Simulation summary

InAs, slab cut parallel to the (110) plane, about 9 Å thick, with P for the outermost As / HSE06@PBE / electron affinity χ 3.99 eV